First-principles data

crystal  case  theory  remark  result
gaseous AlCl2(iPr-amd)  name: dichloro(N,N'-diisopropylacetamidinato)aluminium  G0W0@ωB97X-D3(BJ)//ωB97X-D3(BJ)  not checked against measurements  ionisation energy of occupied level 26, counted from the highest, degenerate levels grouped 27.5 eV; ionisation energy of occupied level 27, counted from the highest, degenerate levels grouped 30.1 eV
gaseous InCl2(dmp)  name: dichloro(3-dimethylaminopropyl)indium  G0W0@ωB97X-D3(BJ)//ωB97X-D3(BJ)  not checked against measurements  ionisation energy of occupied level 26, counted from the highest, degenerate levels grouped 29.8 eV